Simulation summary

With PBEsol0, we obtain for a vanadium dopant on a Ti site in monoclinic O₆Si₂Ti (#5) (1-in-4 replacement) a computed energy separation between the highest filled and lowest empty states of 3.625 eV, a total spin moment per cell of 1 μB and a maximum local spin moment of 0.930 μB.

With TPSS, we obtain for Sb(Sn) (4-fold site) in trigonal CSiSn (#156) (1-in-8 replacement) a computed energy separation between the highest filled and lowest empty states of 0.000 eV.

Calculations on a neutral S vacancy in TiS2 (I41/amd) (24-atom cell) with GGA-PBE yield a computed energy separation between the highest filled and lowest empty states of 0.000 eV.

With GGA-PBEsol, we obtain for neutral V(Mn) in cubic In₂MnO₄ (#227) (28-atom simulation cell) (remark: doubtful: the moment doesn't fit the electron count, so bands are partly filled on this k-mesh) a computed energy separation between the highest filled and lowest empty states of 0.000 eV.

Calculations on S(N) (next to 1 Ga and 3 In) in rhombohedral ordered In₀.₅Ga₀.₅N (#160) (12.5% S-doped) with GGA-PBEsol yield a computed energy separation between the highest filled and lowest empty states of 0.000 eV.

Calculations on Pb substituting for In (next to 1 As and 3 P) in In2PAs (R3m) (1 in 14) with PBEsol+D3(BJ) yield a computed energy separation between the highest filled and lowest empty states of 0.000 eV.

Calculations on B substituting for Si (site 3 of 5) in SnSi5 (P3m1) (1 in 20) with GGA-PBEsol yield a computed energy separation between the highest filled and lowest empty states of 0.000 eV.

Calculations on Al(Hg) (next to 3 S and 1 Se) in monoclinic ordered Hg₀.₄Zn₀.₆S₀.₄Se₀.₆ (#8) (1-in-6 replacement) with WC yield a computed energy separation between the highest filled and lowest empty states of 0.000 eV.

With GGA-PBEsol, we obtain for Ga(Si) (site 2 of 3) in orthorhombic ordered Ge₀.₃₇₅Si₀.₆₂₅ (#35) (10% Ga-doped) a computed energy separation between the highest filled and lowest empty states of 0.000 eV.

With GGA-PBEsol, we obtain for neutral Se(In) in monoclinic ordered AgIn₀.₅Ga₀.₅Se₂ (#5) (32-atom supercell at +2.4% (110) epitaxial strain) a computed energy separation between the highest filled and lowest empty states of 0.055 eV.

Calculations on Ru substituting for Fe in epsilon-FeSi (P213) (1 in 16) with LDA yield a computed energy separation between the highest filled and lowest empty states of 0.083 eV.

Calculations on neutral Cuᵢ in trigonal SeTe (#154) (24-atom simulation cell) with PBE+D3(BJ) yield a computed energy separation between the highest filled and lowest empty states of 0.000 eV.

Calculations on neutral Cuᵢ in orthorhombic CGeSeZn (#24) (32-atom simulation cell) with GGA-PBEsol yield a computed energy separation between the highest filled and lowest empty states of 0.000 eV.

With HSE06, we obtain for a sheet of MnNiCl4 a computed energy separation between the highest filled and lowest empty states of 3.490 eV and a maximum local spin moment of 4.549 μB.

Calculations on a neutral P vacancy (next to 2 B) in B3AlP4 (P-4m2) (32-atom cell) with HSE06 (remark: doubtful: the step to a band edge, which was taken from another method's bands, may not hold here) yield a computed energy separation between the highest filled and lowest empty states of 0.000 eV.

With rVV10, we obtain for B(C) in orthorhombic C (#69) (1-in-64 replacement) a computed energy separation between the highest filled and lowest empty states of 0.000 eV.

With PBE+D3(BJ), we obtain for neutral Ga(Te) in trigonal ordered GaTe₀.₂₅Se₀.₅S₀.₂₅ (#156) (32-atom simulation cell) (remark: doubtful: the moment doesn't fit the electron count, so bands are partly filled on this k-mesh) a computed energy separation between the highest filled and lowest empty states of 0.000 eV.

With r²SCAN, we obtain for trigonal Hg₂Mg₄Se₃Te₃ (#156) a computed energy separation between the highest filled and lowest empty states of 0.040 eV.

Calculations on F(O) (3-fold site) in monoclinic Cu₇InO₄ (#12) (1-in-8 replacement) with LDA yield a computed energy separation between the highest filled and lowest empty states of 0.000 eV.

With r2SCAN+rVV10, we obtain for Sb(Pb) in trigonal ordered Sn₀.₅Si₁.₅Ge₃Pb (#157) (1-in-6 replacement) a computed energy separation between the highest filled and lowest empty states of 0.000 eV.

With PBE+D3(BJ), we obtain for neutral V(W) in hexagonal S₂W (#194) (24-atom supercell at -1.5% (0001) epitaxial strain) a computed energy separation between the highest filled and lowest empty states of 0.000 eV.

Calculations on Ga(C) in orthorhombic CCsNS (#62) (1-in-8 replacement) with HSE06@PBE yield a computed energy separation between the highest filled and lowest empty states of 2.110 eV, a total spin moment per cell of 1 μB and a maximum local spin moment of 0.286 μB.

Calculations on neutral V(Se) (site 1 of 4) in trigonal ordered Hf₀.₇₅Ti₀.₂₅SSe (#156) (48-atom simulation cell) with GGA-PBEsol (remark: doubtful: the moment doesn't fit the electron count, so bands are partly filled on this k-mesh) yield a computed energy separation between the highest filled and lowest empty states of 0.000 eV.

With PBE+D3, we obtain for Ge(As) in zinc-blende AsIn (#216) (6.25% Ge-doped) a computed energy separation between the highest filled and lowest empty states of 0.000 eV.

Calculations on Si(In) (site 2 of 3) in trigonal ordered In₀.₇₅Ga₀.₂₅Se₀.₇₅S₀.₂₅ (#156) (1-in-12 replacement) with LDA yield a computed energy separation between the highest filled and lowest empty states of 0.000 eV.

Calculations on Cl substituting for S in ZrHfS2Se2 (P-3m1) (1 in 8) with LDA yield a computed energy separation between the highest filled and lowest empty states of 0.000 eV.

Calculations on Pd(Ru) in marcasite-type RuSb₂ (doped at 1 in 8, biaxially strained by -2.4% in the (001) plane) with r²SCAN yield a computed energy separation between the highest filled and lowest empty states of 0.107 eV.

Calculations on P(Se) (site 1 of 2) in monoclinic ordered MoS₀.₇₅Se₀.₅Te₀.₇₅ (#8) (25% P-doped) with optB86b-vdW yield a computed energy separation between the highest filled and lowest empty states of 0.000 eV.

Calculations on Al substituting for Sn in Cu2ZnSnS4 (I-42m) (1 in 4) with PBEsol+D3 yield a computed energy separation between the highest filled and lowest empty states of 0.000 eV.

With PBE+D4, we obtain for cuprite-type Ag₂O a computed energy separation between the highest filled and lowest empty states of 0.000 eV.

Calculations on P(O) (site 2 of 6) in beta-Bi₂O₁₁Ti₄ (9.09% P-doped) with PW91 yield a computed energy separation between the highest filled and lowest empty states of 0.000 eV.

With GGA-PBE, we obtain for In(Zn) in orthorhombic LiSbZn (#36) (1-in-8 replacement) a computed energy separation between the highest filled and lowest empty states of 0.000 eV.